compound  symmetry  system  method  remark  result
α-cristobalite SiO2(101) with 4.9 single silanols per nm²  -  band of the bend of OH bonded to Hf (mixed with the torsion of OH bonded to Si; one mode per cell) at the reacting site after the step Hf-O-H* + TiCl4 → Hf-O-TiCl3* + HCl (earlier: HfCl4 binds at O-H and loses Cl as HCl, then H2O replaces the grafted group's Cl with OH, releasing HCl (three times)), 1.6 nm² cell  rev-vdW-DF2  such values missed their lab check in r2SCAN+rVV10; the product may have lower forms  harm. freq. 469 cm^-1
hydroxylated m-HfO2(-111) with 2.3 terminal and 2.3 bridging OH groups per nm²  -  band of the Hf-O stretch of OH bonded to Hf (one mode per cell) at the reacting site before the step O-H* + O-Hf(OH)3* → (O)2Hf(OH)2* + H2O (earlier: HfCl4 binds at O-H and loses Cl as HCl, then H2O replaces the grafted group's Cl with OH, releasing HCl (three times)), 1.3 nm² surface cell  r2SCAN+rVV10  such values missed their lab check in r2SCAN+rVV10  harm. freq. 707 cm^-1; harmonic wavenumber after deuteration (H → D) 698 cm^-1
bare Mo(110)  -  band of the C-H stretch of CH3 bonded to three Mo (one mode per cell) at the reacting site after the step OMe* → O* + CH3* (earlier: OMe is adsorbed alone), 1.1 nm² cell  DFT (PBEsol)  such values missed their lab check in r2SCAN+rVV10; the product may have lower forms  harm. freq. 2960 cm^-1
H-passivated Si(100)-2×1 surface made up of H–Si–Si–H dimers  -  band of the antisymmetric Al-C stretch of CH3 bonded to Al (one mode per cell) at the reacting site after the step Si-H* + AlMe3 → Si-AlMe2* + CH4, 1.2 nm² surface cell  DFT (PBEsol)  the product may have lower forms  harm. freq. 683 cm^-1
3C-SiC  F-43m  interstitial N, 3C polytype, charge -1, C1 symmetry, local vibrational mode: the highest of 2  RPBE at r2SCAN's lattice  -  harm. freq. 1331 cm^-1
Ru(0001) (clean)  -  band of the antisymmetric deformation of CH3 bonded to N (the lower in wavenumber of 2 such; 2 modes per cell) at the reacting site after the step SiMe3* → SiMe2* + Me* (earlier: SiMe3(NMe2) dissociates at its bond to NMe2), 1.0 nm² surface cell  DFT (PBEsol)  such values missed their lab check in r2SCAN+rVV10; the product may have lower forms  intensity-weighted centroid of the harmonic frequencies 1302 cm^-1
β-Si3N4(0001) with 6.0 NH2 and 6.0 NH per nm²  -  gain peak (mostly the antisymmetric N-H stretch of hydrogen-bonded NH2 bonded to Hf and Si) in the infrared difference spectrum (after less before, reacting groups only, field normal to the surface, 20 cm-1 line width) of the step N-H* + HfCl4 → N-HfCl3* + HCl, 1.5 nm² cell  r2SCAN+rVV10  such values missed their lab check in r2SCAN+rVV10; the product may have lower forms  harm. freq. 3468 cm^-1